Computed values

Crystal; Space group; experiment; Functional; Result
Th4Ge3; I-43d; -; PBEsol; "direction-averaged CLTE (PBEsol, full QHA, T = 300 K) 8.7 ppm/°C; magnitude ratio of negative to positive mode contributions to the CTE at 300 K (PBEsol) 0.0 %; mismatch of mean αL(300–1000 K) with 8 × 10⁻⁶ K⁻¹ (DFT-PBEsol) 0.8 ppm/°C"
HI; P213; HI (phase not stated): density = 3.58 g/cm³ (corrected to 0 K); r2SCAN+rVV10; "mass per unit volume 3.62 g cm⁻³; cohesive energy 1.87 eV per atom"